r2SCAN+rVV10 predicts that Y(0001)/N-terminated Ta2N(0001) (remark: this method failed its lab check) has a work of separation W_sep of 3.58 J/m^2, an adhesion work (no more than twice the surface energy of the metal) of 2.42 J/m^2 and a Young–Dupré contact angle of 0 °.

r2SCAN+rVV10 gives CaHBr(001) on MgO(100) a work of separation W_sep of 0.26 J/m^2, a minimum atom–atom distance between film and substrate of 3.22 Å and an interface dipole potential of -0.13 eV.

r2SCAN+rVV10 predicts that Co2AlSi2(01-11) on Bi2OS2(001) (remark: this method failed a lab check: work of separation) has a work of separation W_sep of 0.96 J/m^2.

r2SCAN+rVV10 gives Pnma Mg2SiO4(100) on C2/c SrGa4O7(100) a work of separation W_sep of 2.31 J/m^2, a minimum atom–atom distance between film and substrate of 1.83 Å and an interface dipole potential of -1.72 eV.

r2SCAN+rVV10 predicts that Sn(100)/PbF2(111) (remark: this method failed a lab check: a work of adhesion's change between two substrates) has a work of separation W_sep of 0.41 J/m^2, an adhesion work (no more than twice the surface energy of the metal) of 0.41 J/m^2 and a Young–Dupré contact angle of 108 °.

r2SCAN+rVV10 gives HfS2(0001) on hexagonal MoS2(0001) a work of separation W_sep of 0.28 J/m^2, a minimum atom–atom distance between film and substrate of 3.44 Å and an interface dipole potential of 0.02 eV.

r2SCAN+rVV10 gives LaGa2(10-12) on PbSe(100) (remark: this method failed a lab check: work of separation) a work of separation W_sep of 1.59 J/m^2.

r2SCAN+rVV10 gives P-6m2 TaN(10-11) on I-42d CaGeN2(110) (remark: this method failed a lab check: work of separation) a work of separation W_sep of 3.57 J/m^2.

r2SCAN+rVV10 predicts that YNbO4(010) on Ta2O5(111) has a work of separation W_sep of 1.17 J/m^2, a minimum atom–atom distance between film and substrate of 2.05 Å and an interface dipole potential of 0.01 eV.

r2SCAN+rVV10 gives LaRh(010) on AgCuS(010) (remark: this method failed a lab check: work of separation) a work of separation W_sep of 1.93 J/m^2.

r2SCAN+rVV10 gives Cr5B3(001) on Bi2OS2(001) (remark: this method failed a lab check: work of separation) a work of separation W_sep of 3.40 J/m^2.

r2SCAN+rVV10 gives NiSi2(111) on MoSe2(0001) (remark: this method failed a lab check: work of separation) a work of separation W_sep of 0.39 J/m^2.